Computed values

According to hybrid DFT (HSE06), Nb3Mo3RuIr (Pmm2) has a density of states within about 0.2 eV of the Fermi level of 0.741 states/eV per atom.

According to SCAN+rVV10, B20 NiSi (P213) has a density of states within about 0.2 eV of the Fermi level of 0.308 states/eV per atom.

According to hybrid DFT (HSE06), AlRh₂W (P4/mmm) (remark: doubtful: the average over energy may be far from the value at the Fermi level itself, and can even change the other way) has a density of states within about 0.2 eV of the Fermi level of 0.208 states/eV per atom and a mean Fermi velocity of 8.764 10⁵ m/s.

At the OFR2 level, C49 Si₂Ti (+2% biaxial strain in (100), no Poisson relaxation) shows a density of states within about 0.2 eV of the Fermi level of 0.267 states/eV per atom, an energy relative to the unstrained cell of 10.01 meV/atom and a mean in-plane stress, positive in tension of 5.765 GPa.

According to DFT (r2SCAN), AlNb₅ (Cmmm) (at a pressure of 7.5 GPa) has a density of states within about 0.2 eV of the Fermi level of 0.819 states/eV per atom.

According to hybrid DFT (HSE06), Y2CuTe (R3m) has a density of states within about 0.2 eV of the Fermi level of 0.649 states/eV per atom and a mean Fermi velocity of 3.318 10⁵ m/s.

According to HISS+SOC, LaTi2Al4 (I4/mmm) has a density of states within about 0.2 eV of the Fermi level of 0.578 states/eV per atom.

According to r2SCAN+D3(BJ), VW₃ (Fm-3m) has a density of states within about 0.2 eV of the Fermi level of 0.387 states/eV per atom, a mean Fermi velocity of 7.329 10⁵ m/s, a Drude plasma energy (mean over directions) of 6.978 eV and a resistivity times mean free path, ρλ (mean over directions) of 9.136 10⁻¹⁶ Ω m².

At the hybrid DFT (HSE06) level, Bi₂HgSn (I-42d) shows a density of states within about 0.2 eV of the Fermi level of 0.087 states/eV per atom.

At the DFT (PBEsol) level, Ni₂ReTi₃ (P4/mmm) (uniaxially strained by -3% along [100]) shows a density of states within about 0.2 eV of the Fermi level of 1.009 states/eV per atom and a uniaxial stress, positive in tension of -6.586 GPa.

According to HSEsol, BIr (Cmcm) has a density of states within about 0.2 eV of the Fermi level of 0.070 states/eV per atom and an energy relative to the P4/nmm structure of -35.89 meV/atom.

At the optB88-vdW level, AsIn₃P₂ (P-3m1) (+1% axial strain along [0001] at fixed cross-section) shows a density of states within about 0.2 eV of the Fermi level of 0.521 states/eV per atom.

According to hybrid DFT (HSE06), C₂Hf₂Ta (R-3m) (constrained to the Hf₂ZrC₂ lattice) has a density of states within about 0.2 eV of the Fermi level of 0.541 states/eV per atom.

According to DFT (r2SCAN), SSe₃TiZr (P3m1) (constrained to the TiPtSSe₃ lattice) has a density of states within about 0.2 eV of the Fermi level of 0.129 states/eV per atom.

According to DFT (PBEsol), N₂VZr (Pmma) (constrained to the ZrTiN₂ lattice) has a density of states within about 0.2 eV of the Fermi level of 0.582 states/eV per atom, a spin polarisation near the Fermi level of 7.21 % and a largest spin moment on one atom of 0.508 μB.

According to SCAN+rVV10, Ba₂GeLi₃ (R-3m) (constrained to the Ba₂Mg₃Ge lattice) has a density of states within about 0.2 eV of the Fermi level of 1.068 states/eV per atom.

At the DFT (r2SCAN) level, GaPd₇ (Fm-3m) (constrained to the Pd₇Sn lattice) shows a density of states within about 0.2 eV of the Fermi level of 1.359 states/eV per atom.

According to HSE12, MoVCu2Ge4 (P4mm) has a density of states within about 0.2 eV of the Fermi level of 0.234 states/eV per atom.

According to DFT (PBEsol), GeSc₂Te (R3m) has a density of states within about 0.2 eV of the Fermi level of 0.299 states/eV per atom, a mean Fermi velocity of 4.106 10⁵ m/s, a shear modulus (Hill average) of 35.47 GPa, a Young's modulus (Hill average) of 91.55 GPa, an elastic constant C11 of 111.6 GPa and an elastic constant C12 of 46.85 GPa.

At the r2SCAN+SOC level, SbTaTi (I4/mmm) (sheared by +1.8% between the [001] and [110] axes) shows a density of states within about 0.2 eV of the Fermi level of 0.554 states/eV per atom, an energy relative to the unstrained cell of 0.795 meV/atom and a shear stress of 0.730 GPa.

According to hybrid DFT (HSE06), RuTa₂Ti₂ (I4/mmm) has a density of states within about 0.2 eV of the Fermi level of 0.819 states/eV per atom.

According to r2SCAN+rVV10, CdZr3N (Pmmm) (on the lattice of MgZr3N) has a density of states within about 0.2 eV of the Fermi level of 0.576 states/eV per atom.

According to DFT (r2SCAN), RhSc₃Zn₂ (P4/mmm) (constrained to the Y₃RhZn₂ lattice) has a density of states within about 0.2 eV of the Fermi level of 0.749 states/eV per atom.

According to r2SCAN+rVV10, CaPZr (P4/nmm) has a density of states within about 0.2 eV of the Fermi level of 0.272 states/eV per atom.